compound; space group; case; functional; remark; E(α = 1 μm⁻¹) [eV]
CuNpS2; P2_1/c, no. 14; -; r2SCAN with independent particles and HSE06's gap, where absorption reaches 1 per μm; -; 1.73
MgV13O18; P1, no. 1; gap: own, wavelength: 227, thickness: 500; r2SCAN+U with independent particles and r2SCAN+U's gap, where absorption reaches 1 per μm; by direct transitions alone, 0.02 eV above the indirect gap; 0.74
ZnBeTe2; P-4m2, no. 115; -; r2SCAN with independent particles and HSE06's gap, where absorption reaches 1 per μm; by direct transitions alone, 0.73 eV above the indirect gap; 3.09
AgPbSbS3; P21/c; gap: HSE06, wavelength: 589, thickness: 500; r2SCAN+rVV10 with independent particles and HSE06's gap, where absorption reaches 1 per μm; 0.30 eV above the gap; 2.10
scheelite SrWO4; -; gap: HSE06, wavelength: 589, thickness: 500; r2SCAN with independent particles and HSE06's gap, where absorption reaches 1 per μm; -; 6.23
α-cristobalite GeO2; P41212; -; r2SCAN with independent particles and HSE06's gap, where absorption reaches 1 per μm; 0.45 eV above the gap; 5.90
BeZnSi2P4; I-4, no. 82; -; r2SCAN+rVV10 with independent particles and HSE06's gap, where absorption reaches 1 per μm; 0.99 eV above the gap; 2.94
rhombohedral LaAlO3; R-3c, no. 167; -; r2SCAN with independent particles and HSE06's gap, where absorption reaches 1 per μm; 0.44 eV above the gap; 5.91
CaZrGeO5; P-1; -; r2SCAN with independent particles and HSE06's gap, where absorption reaches 1 per μm; -; 5.85
CuIn3Sb2Te2; P-4m2, no. 115; -; r2SCAN with independent particles and HSE06's gap, where absorption reaches 1 per μm; -; 0.76
half-Heusler ZrNiSn; F-43m; -; r2SCAN+rVV10 with independent particles and HSE06's gap, where absorption reaches 1 per μm; by direct transitions alone, 0.64 eV above the indirect gap; 1.23
wurtzite-stannite Cu2ZnSiSe4; -; gap: own, wavelength: 589, thickness: 500; r2SCAN with independent particles and r2SCANh's gap, where absorption reaches 1 per μm; -; 1.86
GaAl2Sb3; Cc, no. 9; gap: HSE06, wavelength: 1550, thickness: 500; r2SCAN with independent particles and HSE06's gap, where absorption reaches 1 per μm; -; 1.84
InGaSe3; P6_1, no. 169; gap: own, wavelength: 589, thickness: 500; r2SCAN with independent particles and r2SCANh's gap, where absorption reaches 1 per μm; -; 2.55
NiTe2O5; Pnma, no. 62; -; r2SCAN+U with independent particles and r2SCAN+U's gap, where absorption reaches 1 per μm; -; 3.16
Lu2TeO6; P4_2/mnm, no. 136; -; r2SCAN with independent particles and HSE06's gap, where absorption reaches 1 per μm; 0.32 eV above the gap; 4.92